{"formula": "orthorhombic silicon diselenide", "sg": "Ibam", "case": "Pd_Si, 1 in 16", "xc": "r²SCAN+D3(BJ)", "energy of substitution [eV]": 2.65}
{"formula": "niobium oxytriiodide", "sg": "C2", "xc": "HISS", "computed largest energy gap near the Fermi level [eV]": 1.814, "computed occupied-unoccupied gap [eV]": 1.814}
{"formula": "Mg3YCu3", "case": "(0001) slab, about 9 Å thick (on the ordered crystal's own axes), with Zn for the outermost Mg", "xc": "GGA-PBEsol", "electron work function [eV]": 3.92}
{"formula": "α-tantalum (001)", "case": "14.8 Å film", "xc": "SCAN+rVV10", "electron work function [eV]": 3.87, "measured": "work function = 4.15 eV (single crystal, (001) face)"}
{"formula": "BaLa2PdO5", "sg": "P4/mbm", "case": "Se_O (6-fold site), 1 in 20", "xc": "TM", "computed largest energy gap near the Fermi level [eV]": 2.277, "computed occupied-unoccupied gap [eV]": 2.277}
{"formula": "Rh2Pd (0001)", "sg": "P-3m1", "case": "19.8 Å film", "xc": "HSE", "electron work function [eV]": 5.08}
{"formula": "Hf2ZrSn2Se10", "sg": "P-3m1", "case": "S_Se (site 5 of 5), 1 in 30", "xc": "r²SCAN+D3(BJ)", "unit cell dimension a [Å]": 3.782, "cell parameter along the c axis [Å]": 31.05, "mean dopant–neighbour distance over the 3 closest atoms [Å]": 2.550, "volume change per atom [%]": -0.340}
{"formula": "NbPtS2Te2", "case": "sheet", "xc": "r²SCAN", "unit cell dimension a [Å]": 3.612, "unit cell dimension b [Å]": 6.178, "mean nearest-neighbor separation [Å]": 2.501, "thickness d from the bottommost to the topmost atom [Å]": 3.421, "average distance from S to its 3 nearest neighbors [Å]": 2.460}
{"formula": "TiAl2 (10-10)", "sg": "P6_3/mmc", "case": "8.8 Å film", "xc": "HSE", "electron work function [eV]": 4.08}
{"formula": "Mg5CdS6", "case": "(010) slab, about 11 Å thick ({110} on the underlying cubic axes), with Se for the outermost S", "xc": "SG4", "IP [eV]": 4.58}
{"formula": "HfAg (001)", "sg": "P4/nmm", "case": "6.5 Å film", "xc": "rev-vdW-DF2", "density of states N(E) averaged over approximately EF ± 0.2 eV [states/eV per atom]": 2.018}
{"formula": "RbVBr3", "sg": "P6_3/mmc", "xc": "TPSS", "computed largest energy gap near the Fermi level [eV]": 0.813, "computed occupied-unoccupied gap [eV]": 0.813}
{"formula": "Ti2V2CN3 (11-20)", "sg": "R-3m", "case": "5.9 Å film", "xc": "DFT-LDA", "electron work function [eV]": 4.13}
{"formula": "InAl4As4Sb (11-20)", "sg": "R3m", "case": "4.1 Å film", "xc": "GGA-PBEsol", "surface energy [J m-2]": 0.56}
{"formula": "dimolybdenum carbide", "sg": "P-31m", "case": "O_C (site 2 of 2), 1 in 9", "xc": "GGA-PBEsol", "density of states N(E) averaged over approximately EF ± 0.4 eV [states/eV per atom]": 0.654}
{"formula": "Fe5Si3", "sg": "P6_3/mcm", "case": "Al_Fe (15-fold site), 1 in 20", "xc": "HSE", "remark": "doubtful", "total spin magnetic moment of the cell [μB]": 40.64}
{"formula": "Zr3Fe2Rh (101)", "sg": "P4/mmm", "case": "12.0 Å film", "xc": "HSE", "electron work function [eV]": 3.57}
{"formula": "Hf5C3Sn2", "sg": "C2/m", "case": "V_Hf[0] (site 3 of 3), 30-atom cell, from the pure elements", "xc": "r²SCAN+SOC", "remark": "doubtful: it includes the strain energy of another functional's geometry", "formation enthalpy [eV]": 4.54}
{"formula": "ε-indium monoselenide", "sg": "P-6m2", "case": "Mo_In (site 2 of 2), 1 in 16", "xc": "r²SCAN+rVV10", "unit cell dimension a [Å]": 4.024, "cell parameter along the c axis [Å]": 16.74, "mean dopant–neighbour distance over the 4 closest atoms [Å]": 2.556, "volume change per atom [%]": -0.343}
{"formula": "CrPtNi3 (100)", "sg": "C2/m", "case": "19.0 Å film", "xc": "HSE", "density of states N(E) averaged over approximately EF ± 0.2 eV [states/eV per atom]": 0.732}
{"formula": "hP16-tungsten triboride", "xc": "HSE", "density of states N(E) averaged over approximately EF ± 0.4 eV [states/eV per atom]": 0.063}
{"formula": "KLuO2 (11-20)", "sg": "R-3m", "case": "10.1 Å film", "xc": "HSE", "EA [eV]": 1.06}
{"formula": "Zr5Ti4Ir4", "sg": "I4/m", "case": "(110) surface, 22.4 Å film", "xc": "GGA-PBEsol", "density of states N(E) averaged over approximately EF ± 0.2 eV [states/eV per atom]": 1.056}
{"formula": "Sc4C3", "sg": "I-43d", "case": "Pb_Sc, 1 in 16", "xc": "DFT-LDA", "remark": "doubtful", "total spin magnetic moment of the cell [μB]": 0.000, "maximum spin magnetic moment on a single atom [μB]": 0.000}